Computed values

r2SCAN run on AlInMgTe4(103) slab (space group I-4, #82) finished: surface energy per unit area = 0.43 J m⁻²
r2SCAN run on GaCo4Ge3 (space group R3, #146) (remark: 66% if the elements aren't told apart) finished: Wulff area ratio A_{hkl}/A_total for the dominant form = 36 %
PBEsol run on La3TiO (space group Pm-3m), (211) surface finished: surface energy per unit area = 1.11 J m⁻²
RPBE run on In2CdCo(101) slab (space group P4_2/mnm, #136), no spin finished: surface energy per unit area = 0.68 J m⁻²
r2SCAN run on ZnCo2Si(001) slab (space group P4/mmm, #123) finished: surface energy per unit area = 2.09 J m⁻²
r²SCAN+rVV10 run on Ca2DyRuO6 (space group C2/m) finished: energy separation to the next conduction band at the CBM = 0.40 eV, minimum energy spacing between the highest and second-highest valence bands near the band edge = 0.10 eV, hole effective mass in the lightest direction = 3.01 m_0, hole effective mass in the heaviest direction = 5.43 m_0, depth of the highest opposite-spin valence state below the valence band maximum = 0.00 eV, splitting between the top two valence bands at the VBM = 0.25 eV
HSE06 run on Ca11Sn(O2)6F12 (space group P1) finished: calculated band gap = 4.68 eV
r2SCAN run on Ga3Au5Ba (space group Cmcm, #63) finished: ρ = 11.71 g/cm^3, decomposition energy (negative if stable) = 25 meV atom⁻¹, cohesive energy per atom = 3.50 eV atom⁻¹, density of states at the Fermi energy = 0.34 per eV per atom
HSE06 run on InBiS2 (space group P2_1/m, #11) finished: calculated minimum vertical gap between the valence and conduction bands = 0.25 eV
HSE06 with spin-orbit coupling where it matters, at 300 K run on Zn2GeSiAs4 (space group I-4, #82) finished: HSE06 hole DOS mass = 0.36 m_0
r2SCAN run on ThSbSe(101) slab (space group P4/nmm, #129) finished: work function Φ = 4.00 eV
r²SCAN+rVV10 run on CeAsO3 (space group P2_1/c, #14) (remark: the magnetic order is undecided) finished: net spin moment = 0.20 Bohr magnetons per atom
RPBE run on Cu3Ir(0001) slab (space group R-3m, #166), slab: large finished: energy of sulfur adsorption with the revised Perdew–Burke–Ernzerhof (RPBE) functional = -1.795 eV
r2SCAN run on Hf5YN4 (space group C2/m, #12) finished: shear elastic modulus = 115 GPa, E = 289 GPa
QSGW with the vertex run on Zn2LaPN4 (space group I-42m, #121) finished: Eg (QSGW with vertex corrections) = 3.83 eV, vertex-corrected QSGW direct band gap = 4.41 eV
r2SCAN run on ordered Ba0.5Ca0.5O2 (space group P-1, #2) finished: electronic part of the relative permittivity (εel) = 3.33, minimum optical phonon frequency at q = 0 = 96 cm^-1, maximum phonon frequency ω_max at Γ (with NAC) = 916 cm^-1, mean wavenumber of the polar vibrational modes = 150 cm^-1